Simulation summary

In experiments on CuBr (F-43m), the band gap is 3.05 eV (zinc blende, 298 K). GW (G0W0@PBE) predicts that γ-CuBr (F-43m) has a calculated lowest direct bandgap of 0.962 eV.
HSE06@PBE predicts that LaBiAl2O6 (I-42m) has a calculated lowest direct bandgap of 4.158 eV.